DFT results

## reaction iPr-dad* → 2 CH3CH(CH3)NCH* on Si-terminated CoSi2(111), iPr-dad: 1,4-diisopropyl-1,4-diazabutadiene
RPBE//rev-vdW-DF2 results
activation barrier from the adsorbed reactant: 0.78 eV
energy of the transition state relative to the gas-phase reactant: 0.52 eV

## amorphous phase of In-Ga-Zn-O with 2:2:1 cation stoichiometry, O atom (bonded to 1 In, 2 Ga and 1 Zn; 3.29 Å from the defect) at interstitial H (charge -1; as H on metal; nearest metals Zn at 1.6 Å, In at 2.0 Å, In at 3.3 Å, Ga at 3.4 Å and In at 3.6 Å)
HSE06 on r²SCAN geometries results
remark: such values missed their lab check; a learned potential made the glass; usually not the lowest form at this charge; includes a lasting rearrangement of the glass
quadrupole coupling C_Q of ¹⁷O: 3.23 MHz

## clean Cu(111), ordered monolayer of the thiol C12H10S (R-SH → RS* + ½ H2, R = biphenyl-4-yl), 4.55 molecules per nm², 2 per cell
rev-vdW-DF2 results
remark: not checked against measurements; without the metal adatoms that real thiolates bind
reaction energy per molecule (from the uncoated surface and the gas, negative if favourable): -1.65 eV
reaction energy per area (from the uncoated surface and the gas, negative if favourable): -7.5 eV/nm²

## gas-phase reaction Al(CH3CH(CH2)CH3)2(CH3O) → Al(CH3O) + CH3CH(CH3)CH2CH2CH(CH3)CH3
ωB97M(2)//PBE0-D3(BJ) results
remark: not checked against measurements
reaction enthalpy at 298 K: 71.6 kJ/mol

## NiSi(010) (clean surface, Pnma indexing, b = shortest axis), C atom (in C2H5Ga; bonded to 3 H and C) of reacted GaEt3 (split into C2H5Ga (on Ni) and 2 × C2H5 (on Si)), coverage 0.89 per nm²
r²SCAN ΔSCF on r²SCAN+rVV10 geometries results
remark: not checked against measurements; the thin slab distorts; the surface is metastable, as it has a lower form; other products may be lower
core-level C 1s binding-energy shift (relative to C bonded to 3 H and C in gaseous GaEt3, after adding the adsorbate-free surface's work function): -0.63 eV
initial-state part of the C 1s shift (relative to C bonded to 3 H and C in gaseous GaEt3, after adding the adsorbate-free surface's work function): 1.10 eV
final-state (screening) part of the C 1s shift (relative to C bonded to 3 H and C in gaseous GaEt3, after adding the adsorbate-free surface's work function): -1.73 eV

## clean (100) surface of CoO, ligand transfer O* + Hhfac → O-H* + hfac*, which hands hfac to a top Co atom (originally bonded to 5 O), 1.42 nm² cell
r²SCAN+rVV10 results
remark: not checked against measurements; no saddle was found
activation barrier (from the start of the path): 0.00 eV

## Al(Me-amd)(CH3)2/Al3Sc(111) (Al/Sc termination), Me-amd: N,N'-dimethylacetamidinate
r²SCAN+rVV10//rev-vdW-DF2 results
remark: the same calculation in rev-vdW-DF2 missed its lab check
adsorption energy (negative if bound): -1.37 eV
formation energy (against Al(s), CH4(g), NH3(g) and H2(g)): 3.88 eV

## monolayer WSe2, etch step F2(g) → 2 F (together on 1 Se) (F2 breaking its F-F bond), 1.51 nm² cell
r²SCAN+rVV10 results
remark: not checked against measurements; no saddle was found
activation barrier (from the start of the path): 0.00 eV

## Si–O bond cleavage in Si(OSiH3)3-OH (a cluster model of SiO2) by HF together with H3O⁺ in aqueous solution, 3 further explicit waters, etchant at 1 mol/L, its parts already together, associative path
ωB97M-V/SMD//B3LYP-D4 results
remark: this method missed its lab check; the change with temperature is unreliable
Gibbs energy barrier at 80 °C (largest rise from the reactants or any minimum reached first): 84.2 kJ/mol
log10 of the Eyring rate per bond in s⁻¹ (80 °C, 1 mol/L of preassociated etchant): 0.4

## the gas-phase dissociative electron attachment e⁻ + HfCl3(dmp) → HfCl2(dmp) + Cl⁻, dmp: 3-dimethylaminopropyl
PBE0-D3(BJ)//ωB97X-D3(BJ) results
remark: not checked against measurements
thermochemical threshold energy at 0 K: 1.78 eV

## second transition state in the aqueous oxidation of the Si-Si bond of SiH(GeH3)2-SiH3 (a cluster model of SiGe) by HO2⁻, 3 further explicit waters, etchant at 1 mol/L, multistep oxidation; at this point: Si-O forms, Si-Si breaks and O-O breaks
B3LYP-D4/C-PCM results
Si-Si distance (bond to the leaving group): 2.471 Å
magnitude of the imaginary frequency: 516 cm-1
Si-O distance (forming bond): 2.525 Å
angle between the forming bond and the bond to the leaving group: 42 degrees

## splitting of the SiF3-OB(OH)2 cluster (borosilicate glass model) at its Si-O linkage by HF with H3O⁺ participation in aqueous medium, 3 further explicit waters, etchant at 1 mol/L, its parts already together, associative path
ωB97M-V/C-PCM//B3LYP-D4 results
remark: this method missed its lab check
Gibbs energy barrier at 25 °C (largest rise from the reactants or any minimum reached first): 68.1 kJ/mol
log10 of the Eyring rate per bond in s⁻¹ (25 °C, 1 mol/L of preassociated etchant): 0.9

## GaAs in F-43m, cubic, under a constant hydrostatic pressure of 4 GPa, in tension along [111], other stresses relaxed, stress and strain counted from the hydrostatic state
PBEsol results
true tensile stress (at 15% tensile strain): 16.5 GPa
true tensile stress (at 17.5% tensile strain): 17.4 GPa
true tensile stress (at 20% tensile strain): 17.6 GPa
true tensile stress (at 21.2% tensile strain): 17.5 GPa
true tensile stress (at 22.5% tensile strain): 17.0 GPa

## BH(OH)⁻ formation through loss of neutral OH in DEA to gaseous BH(OH)2
r²SCAN-D4//ωB97X-D3(BJ) results
remark: not checked against measurements
thermochemical threshold energy at 0 K: 6.24 eV

## F replacing O in the TiN(001)/m-HfO2(010)/TiN(001) MIM stack, 2.1 Å from the electrode's outer plane at interface 1, at a site bonded to 3 Hf + 1 Ti, 9.4×10¹³ per cm²
LAK results
remark: one site in one model; includes another atom's leaving its site; includes a wider rearrangement of the stack; not checked against measurements
formation energy at the electrode's Fermi level (against F2 molecules and O2 molecules): -0.61 eV

## amorphous phase of In-Ga-Zn-O with 1:1:2 cation stoichiometry, O atom (bonded to 1 In, 1 Ga and 1 Zn; 3.29 Å from the defect) at an O vacancy (charge +2; the missing O was bonded to 1 Ga and 2 Zn; nearest metals Zn at 1.9 Å, Zn at 2.1 Å, Ga at 2.6 Å, Ga at 3.1 Å and Zn at 3.2 Å)
HSE06 on r²SCAN geometries results
remark: such values missed their lab check; a learned potential made the glass
quadrupole coupling C_Q of ¹⁷O: 6.24 MHz